Simulation summary

DFT-r2SCAN gives monoclinic Ba₃Ga₂O₆ (P2₁/c) a density of 5.26 g/cm³, an energy above competing phases of 29 meV/atom and a cohesive energy of 5.21 eV/atom.
DFT-r2SCAN gives a neutral vacant O site in yttrium aluminium monoclinic (YAM) a change of the net moment by a vacancy of 0.00 μB.
DFT-r2SCAN predicts that orthorhombic ScInTe₃ (Fddd) has a volume of 32.1 Å³/atom.
r2SCAN+rVV10 gives trigonal magnesium antimonate (P-31m) a net magnetic moment of 0.00 μB/atom.
r2SCAN+rVV10 gives orthorhombic La₂Pt₃Ge (Pmm2) (remark: with spin-orbit coupling) an energy above competing phases of 56 meV/atom.
r2SCAN+rVV10 gives Sc4GeSe3 (Pm-3m) a formation energy of -1.68 eV/atom.
DFT-r2SCAN predicts that the (10-14) surface of YHfN2 (R-3m) has an adsorption energy of H by r2SCAN of -0.36 eV.
DFT-r2SCAN gives Zr2Fe3Ir (R-3m) a mean energy of a set of vacancies of 2.40 eV.